Simulation summary

Q: What does PBE give for HfVFe4 (No. 194)?
A: The maximum local spin moment is 1.870 μ_B.

Task: estimate the r²SCAN result for MoH (P42/mmc).
Answer: mean density of states in a window of roughly ±0.2 eV centred on EF 0.511 states/eV per atom and mean magnitude of the group velocity on the Fermi surface 5.150 10⁵ m/s